With HSE12s, we obtain for ZnHgSSe (#9) a cell volume per atom of 24.3 Å³/atom.